Calculated properties

At the GGA-PBEsol level, a neutral F interstitial in LiIO3 [P3] (30-atom cell) (remark: doubtful) shows a total spin magnetic moment of the cell of 0.497 μB and a maximum local spin moment of 0.066 μB.